compound & symmetry & method & formation energy from the elements [eV per atom] \\
\hline
Zr2TiI6 & P-1 & r²SCAN+rVV10 & -0.93 \\
Si3O5(OH)2 & C2 & r²SCAN+rVV10 & -2.53 \\